Crystal; Case; Functional; Remark; Ionization potential [eV]
ordered In₀.₅Ga₀.₅Se; two-dimensional crystal; PBE+D3(BJ); doubtful; 6.12
MnBi2Se4; sheet; HSE06 hybrid DFT; -; 5.93